Computed values

Compound & Space group & Case & Method & Remark & Result \\
\hline
AgGa4Al3 & C2/m & - & optB88-vdW & - & density of states within about 0.2 eV of the Fermi level 0.394 states/eV per atom \\
Ag2GeTe3 & Imm2 & (010) surface plane, 13.1 Å film & r2SCAN & - & density of states within about 0.2 eV of the Fermi level 0.234 states/eV per atom \\
MgHf5N6 & C2/m & (010) surface plane, 4.7 Å film & BEEF-vdW & - & density of states within about 0.2 eV of the Fermi level 0.691 states/eV per atom \\
TiTaZnC & - & (11-20) film, about 9 Å thick (on the ordered crystal's own axes), with Zr for the outermost Ti & r2SCAN & - & density of states within about 0.2 eV of the Fermi level 0.507 states/eV per atom \\
Ag5Cu4 & P31m & (10-10) surface plane, 8.3 Å film & r2SCAN+D3(BJ) & doubtful & density of states within about 0.2 eV of the Fermi level 0.259 states/eV per atom \\
Ni3CuAl2 & P4/mmm & (110) surface plane, 8.2 Å film & WC & - & density of states within about 0.2 eV of the Fermi level 0.513 states/eV per atom \\
B2 YbIr & - & - & PBEsol & doubtful & density of states within about 0.2 eV of the Fermi level 4.250 states/eV per atom \\
ScTi2Fe3 & P4/mmm & - & HSE06 & - & density of states within about 0.2 eV of the Fermi level 0.270 states/eV per atom \\
TiTa2Nb2 & C2/m & - & LDA & - & density of states within about 0.2 eV of the Fermi level 1.556 states/eV per atom \\
Hf2FeCu & Fm-3m & - & PBEsol & - & density of states within about 0.2 eV of the Fermi level 0.715 states/eV per atom; mean Fermi velocity 3.452 10⁵ m/s; spin polarisation near the Fermi level 14.33 %; shear modulus (Hill average) 51.36 GPa; Young's modulus (Hill average) 139.2 GPa; elastic constant C11 217.1 GPa \\
La3NTeSe & P21/m & (010) surface plane, 4.2 Å film & SCAN+rVV10 & - & density of states within about 0.2 eV of the Fermi level 0.763 states/eV per atom \\
LaPd2GeSb & P4/nmm & (110) surface plane, 8.9 Å film & r2SCAN+SOC & - & density of states within about 0.2 eV of the Fermi level 0.556 states/eV per atom \\
Mg5In & Amm2 & - & r2SCAN & - & density of states within about 0.2 eV of the Fermi level 0.369 states/eV per atom \\
Hf2Si & I4/mcm & (100) surface, 9.8 Å film & r2SCAN & - & density of states within about 0.2 eV of the Fermi level 0.639 states/eV per atom \\
SrPt4Ga2 & P42/mnm & (001) surface plane, 4.0 Å film & optB88-vdW & - & density of states within about 0.2 eV of the Fermi level 0.567 states/eV per atom \\
YMnGe & - & (001) film, about 14 Å thick (on the ordered crystal's own axes) & HISS & - & density of states within about 0.2 eV of the Fermi level 0.217 states/eV per atom; spin polarisation near the Fermi level -56.00 %; largest spin moment on one atom 4.015 μB \\